1. ordered SnS1.25Se0.75 [R3m], -1.5% [1-100] uniaxial strain: DFT (PBEsol) harmonic mean of the directional hole effective masses 0.622 m0, elastic strain energy 1.208 meV/atom, tension-positive uniaxial stress -1.022 GPa
2. Li2BiNbO6 [R3], +1.5% uniaxial strain along [0001], other dimensions held: DFT-LDA (remark: doubtful) harmonic mean of the directional hole effective masses 2.454 m0
3. SrAl2Se4 [Cccm], on the lattice of SrGa2Se4: rSCAN (remark: doubtful) harmonic mean of the directional hole effective masses 0.730 m0
4. B3 silver bromide: DFT (r2SCAN) harmonic mean of the directional hole effective masses 0.641 m0; vs experiment: AgBr (Fm-3m): hole mass = 1.1 m_e (polaron mass, cyclotron resonance)
5. ordered ZnS0.5Se0.5 [P-4m2], biaxial ε∥ = -0.75%, (110) plane: GLLB-SC harmonic mean of the directional hole effective masses 0.401 m0
6. AlScLa2O6 [P4/mmm]: DFT (PBE) harmonic mean of the directional hole effective masses 0.755 m0
7. Pb2HfTiO6 [P4mm], +0.75% biaxial strain in the (100) plane: DFT (r2SCAN) harmonic mean of the directional hole effective masses 0.569 m0, elastic strain energy 1.058 meV/atom, mean in-plane stress σ∥ (positive = tensile) 1.645 GPa
8. GeSb2Se2Te2, two-dimensional crystal, uniaxial strain εyy = -2%, y in-plane and ⊥ shortest lattice vector: DFT (r2SCAN) harmonic mean of the directional hole effective masses 0.439 m0
9. Hg3Cd3S5Se [P3m1]: DFT (r2SCAN) harmonic mean of the directional hole effective masses 0.157 m0
10. ordered AlP0.75Sb0.25 [Cm]: DFT (r2SCAN) (remark: doubtful) harmonic mean of the directional hole effective masses 0.301 m0
11. ZrHfSi2O8 [I-4m2], biaxial ε∥ = -1%, (110) plane: DFT (PBE) harmonic mean of the directional hole effective masses 2.286 m0, elastic strain energy 2.391 meV/atom, mean in-plane stress σ∥ (positive = tensile) -3.281 GPa
12. ordered Cs0.5Na0.5F [P4/mmm]: mBJ (remark: doubtful) harmonic mean of the directional hole effective masses 1.630 m0
13. ordered AlP0.25As0.75 [Pm]: TPSS harmonic mean of the directional hole effective masses 0.334 m0
14. Zn5MgSe3Te3 [P3m1]: PBE+D3(BJ) harmonic mean of the directional hole effective masses 0.230 m0
15. Mo2Se3Te [P-6m2], P3m1 order with 15% unlike pairs: DFT (r2SCAN) harmonic mean of the directional hole effective masses 1.043 m0
16. Sc2GeSiO7 [Cm], fixed In2GeSiO7 cell: DFT (PBE) (remark: doubtful) harmonic mean of the directional hole effective masses 2.562 m0
17. KAgF2 [P-3m1]: DFT (PBEsol) (remark: doubtful) harmonic mean of the directional hole effective masses 5.995 m0
18. TiWO5 [C2]: mBJ (remark: doubtful) harmonic mean of the directional hole effective masses 3.810 m0
19. Ag3TlSe2 [C2/m], biaxial ε∥ = -0.8%, (001) plane: LAK (remark: doubtful) harmonic mean of the directional hole effective masses 0.427 m0
20. antimony(V) oxide [P2_1/c]: DFT (r2SCAN) (remark: doubtful) harmonic mean of the directional hole effective masses 1.234 m0
21. ordered Sn0.5Ge0.5Se [Pmc2_1], fixed SnGeS2 cell: rev-vdW-DF2 (remark: doubtful: the gap is so narrow that the bands may be inverted) harmonic mean of the directional hole effective masses 0.247 m0
22. Sn2Ge3SiN8 [C2], (001) biaxial strain, ε∥ = +3.6%, ε⊥ = 0: PBE+D3 (remark: doubtful) harmonic mean of the directional hole effective masses 1.746 m0
23. ordered Sn0.5Si0.5O2 [Cc], -1.2% [010] uniaxial strain: LAK (remark: doubtful) harmonic mean of the directional hole effective masses 3.875 m0
24. Mg2GaAl3O8 [C2/m], -1.6% biaxial strain in the (100) plane: DFT (PBE) (remark: doubtful) harmonic mean of the directional hole effective masses 1.666 m0
25. Ba3ZrTi2O9 [P4/mmm]: revPBE (remark: doubtful) harmonic mean of the directional hole effective masses 1.275 m0
26. ordered Ge0.2Si0.8C [R3m]: WC harmonic mean of the directional hole effective masses 0.519 m0
27. HgZnMgTe3 [Imm2], biaxial ε∥ = +2%, (001) plane: DFT (r2SCAN) harmonic mean of the directional hole effective masses 0.245 m0, elastic strain energy 3.674 meV/atom, mean in-plane stress σ∥ (positive = tensile) 0.876 GPa
28. ordered Mg0.25Zn0.75Se [Pmm2]: LAK harmonic mean of the directional hole effective masses 0.384 m0
29. TlSbHf2O6 [Amm2]: DFT (PBEsol) harmonic mean of the directional hole effective masses 0.699 m0
30. ordered In0.5Al1.5O3 [R3]: vdW-DF harmonic mean of the directional hole effective masses 2.496 m0
31. Sn5ZnO6 [P4mm]: PBE+D3(BJ) harmonic mean of the directional hole effective masses 1.327 m0
32. Li2SrSnS4 [I-42m], +1.2% uniaxial strain along [100]: DFT (PBEsol) harmonic mean of the directional hole effective masses 0.764 m0, elastic strain energy 0.647 meV/atom, tension-positive uniaxial stress 0.795 GPa